Computed values

According to harmonic transition-state theory on RPBE//rev-vdW-DF2, the reaction CH2CHCH2* + O* → CH2CCH2* + OH* on Ir(111) has a log10 of the forward rate coefficient in s⁻¹ per surface site at 200 °C, for unit coverages of the reactants of -1.8, a log10 of the forward rate coefficient in s⁻¹ per surface site at 300 °C, for unit coverages of the reactants of 0.7, a log10 of the forward rate coefficient in s⁻¹ per surface site at 400 °C, for unit coverages of the reactants of 2.5 and a log10 of the reverse rate coefficient in s⁻¹ per surface site at 300 °C, for unit coverages of the reacting species of 2.7. At the RPBE//rev-vdW-DF2 level, Mo(cyclo-CCHCHCHCH)(CH₂CHCH₂)(CO)₂ adsorbed on the Mo(110) surface (remark: the same calculation in rev-vdW-DF2 missed its lab check) shows a ΔE_form (ref. Mo(s), CH₄(g), H₂O(g), H₂(g)) of 11.37 eV. At the DFT (r2SCAN) level, Ti on Zr's site in monoclinic ZrO2 (P21/c) shows a Q_Bader(Ti), q = 0 of 2.35 e, a Q_Bader(Ti), q = -1 of 2.05 e and a Q_Bader(Ti), q = -2 of 1.79 e. According to CCSD(T)//ωB97X-D3(BJ), the gas-phase dissociation dmae → CH2NMe2 + HCHO (parent molecule: 2-dimethylaminoethoxyl radical) (remark: not checked against measurements) has a BDE(0 K) of 0.13 eV. According to r2SCAN+rVV10 on r2SCAN geometries, the recoil ejection of O from the surface of fluorinated monoclinic HfO2(-111), with 18.3 F per nm² (kick 25° from the outward normal at a random open azimuth to the O atom, which has 3 O-Hf bonds to the surface and lies 1.84 Å below the highest atom, 1.31 nm² cell at 0 K) (remark: not checked against measurements) has a neutral O removal energy at frozen geometry of 10.01 eV. According to hybrid DFT (HSE06), N_O in amorphous Ga-Zn oxide (Ga:Zn = 1:2) (O site with d(O–Ga) = 1.85 Å and d(O–Zn) = 1.97, 2.02, 2.12 Å in the defect-free cell) (remark: a learned potential made the glass; not checked against measurements, and a related check on crystals missed; a single hole may be bound too weakly; one site in one model) has a defect correlation energy U_eff of 0.86 eV. At the B2GP-PLYP-D3(BJ)//ωB97X-D3(BJ) level, the gas-phase dissociative ionization e⁻ + HfCl4(SMe2) → HfCl4 + Me2S⁺ + 2 e⁻ (remark: not checked against measurements) shows a thermochemical threshold E_th(0 K) of 9.41 eV. At the HSE06-D3(BJ)//r2SCAN+rVV10 level, the reaction Ga* + 3 F* + Al(CH3)3(g) → Ga vacancy + GaF2(CH3)(g) + AlF(CH3)2(g) at a top Ga atom (originally bonded to 5 F) on glassy GaF₃ (A = 1.39 nm² per surface cell) (remark: r2SCAN+rVV10 missed its lab check on which materials etch; one site of one small amorphous model) shows a ΔE_overall per atom removed of 1.19 eV.